Compound & Symmetry & Functional & Remark & Result \\
\hline
PbSnSi$_{2}$CGe$_{3}$ & Cm, #8 & HSE06 & - & average volume per atom 22.0 Å3/atom \\
intermetallic MgLa$_{4}$Al & P4/mmm, #123 & PBEsol & doubtful & DOS near E$_{F}$ (about ±0.2 eV) 1.261 states/eV per atom \\